## W/W via interface, bcc (110) on both sides, with 3.5 N atoms/nm² at the interface, written bottom/top, parallel close-packed rows
LAK + Landauer transport results
remark: the same calculation in r2SCAN missed its lab check on sharp joins of pure metals; an idealized interface
resistance-area product: 0.780 fΩ m²
mean electron reflectance: 35.2 %
conductance per area from the Landauer formula: 0.4513 ×10¹⁵ S/m²

## aqueous [Ti(C2O4)(OH)3(H2O)]⁻, distorted octahedral, singlet, ligand bound by 2 carboxyl O; ligand, in any protonation state: oxalate
B3LYP-D4/C-PCM with no outer waters results
highest harmonic vibrational frequency: 3828 1/cm

## hexagonal tantalum(III) nitride (TaN) in P-6m2, free-standing (10-10) slab, 0.76 nm thick,, 6-atomic-layer slab, asymmetrically terminated, topmost layer Ta
r2SCAN results
remark: this method missed its lab check on elements' work functions
WF (avg. of top and bottom faces): 5.39 eV

## hydroxylated α-cristobalite SiO2(101) with 4.9 single silanols per nm², reaction OH* + EtSH → SEt* + H2O (surface group's replacement), 1.63 nm² slab cell
transition-state theory on rev-vdW-DF2//r2SCAN+rVV10 results
remark: not checked against measurements
log₁₀ of the first-order rate constant for reaction from the adsorbed state, in s⁻¹, at 300 °C: -0.9
log₁₀ of the first-order rate constant for reaction from the adsorbed state, in s⁻¹, at 400 °C: 1.0

## gaseous InI2, name: indium diiodide
binary-encounter-Bethe (BEB) theory on Hartree-Fock orbitals with an ωB97M-V threshold results
remark: not checked against measurements
Maxwell-averaged electron ionisation rate coefficient ⟨σv⟩ at Te = 2 eV: 9e-16 m³/s
Maxwell-averaged electron ionisation rate coefficient ⟨σv⟩ at Te = 3 eV: 6.1e-15 m³/s
Maxwell-averaged electron ionisation rate coefficient ⟨σv⟩ at Te = 5 eV: 3.2e-14 m³/s
Maxwell-averaged electron ionisation rate coefficient ⟨σv⟩ at Te = 10 eV: 1.3e-13 m³/s

## a-InGaO (In:Ga = 2:1), In atom (bonded to 6 O; 2.84 Å from the defect) at interstitial H (charge -1; as H on metal; nearest metals In at 1.9 Å, In at 1.9 Å, In at 2.8 Å, In at 3.0 Å and In at 3.3 Å)
r2SCAN results
remark: not checked against measurements; a learned potential made the glass; usually not the lowest form at this charge; includes a lasting rearrangement of the glass; without the cell's charged background, about 0.2 eV higher per unit of positive charge; with the core hole its sign may differ
initial-state In 1s core-level shift (CLS) from the mean In binding energy in the defect-free film: 0.29 eV
In 1s binding energy shift without final-state effects, relative to the same atom in the absence of the defect: 0.07 eV

## zinc-blende GaAs in F-43m, vacancy of As, net spin 1 μB at charge 0 and 0 μB at charge -1
DD-r2SCAN results
remark: one charge is never the lowest (negative U); such values missed their lab check
relaxation energy in charge state -1, from the equilibrium geometry of charge state 0: 0.68 eV

## gaseous tantalum pentaiodide (TaI5), I atom (bonded to Ta; I-Ta 2.65 Å; one of 3 alike), isolated, in vacuum
r2SCAN on r2SCAN+rVV10 geometries results
initial-state Bader charge of I (no core hole): -0.34 e
final-state Bader charge of I, including the core-hole charge: 0.17 e

## defect complex of an oxygen vacancy and an added hydrogen atom near the a-HfO2/a-In3GaZn2O8 heterointerface, 0.5 Å into the a-In3GaZn2O8 from interface 2
TASK results
remark: one site in one model; shallow levels aren't counted; the passivant doesn't stay bonded at the defect; includes a wider rearrangement of the stack
stable charge state at the a-In3GaZn2O8 VBM: 3 e
stable charge q with the Fermi energy at the amorphous In3GaZn2O8 conduction-band edge: 1 e

## non-crystalline Si3N4 with 4.3 surface NH2 and 4.3 surface NH per square nanometer, reaction N-H* + Si3H8 → N-SiH2(SiH3)* + SiH4, supercell area 1.16 nm², p_gas = 10 Pa
transition-state theory on optB88-vdW//r2SCAN+rVV10 results
remark: not checked against measurements; its edge-sharing tetrahedra may be unusually reactive; one patch of a glass that a learned potential made; other bonds change too; the slab has a lower form
Ea,des of the gaseous product at 250 °C (Arrhenius): 0.27 eV
log10 of the rate coefficient for desorption of the gaseous product in s⁻¹ at 250 °C: 12.1

## La2O3(0001) (hexagonal, hydroxylated, 10.0 OH/nm²), N atom (in C9H17N2Zr; bonded to 2 C and Zr; accepting an H bond from O; one of 2 alike) of the adsorbed product of the step O-H* + ZrCp(NMe2)3 → O-Zr(C5H5)(NMe2)2* + HNMe2, adsorbed at an areal density of 0.83/nm²
r2SCAN ΔSCF on r2SCAN+rVV10 geometries results
remark: not checked against measurements; one of several forms of this termination; the surface is metastable, as it has a lower form; the product may have lower forms; a little less sure, as it converged slowly
N 1s binding energy shift with respect to N bound to 2 C and one Zr in gas-phase CpZr(NMe2)3: -1.84 eV
final-state (screening) part of the N 1s shift (relative to N bonded to 2 C and Zr in gaseous ZrCp(NMe2)3): -0.81 eV

## gas-phase dissociation Pt(OAc)2⁺ → Pt(OAc) + OAc⁺ (rearranged)
ωB97M-V//ωB97X-D3(BJ) results
remark: not checked against measurements
D(0 K): 3.57 eV